DFT results

rSCAN predicts that InSbTeSSe (space group No. 6) (remark: doubtful: it includes the strain energy of another functional's geometry) has an energy of mixing from InSbS2Se and InSbTe2Se in the P21/m structure of 58.01 meV/atom.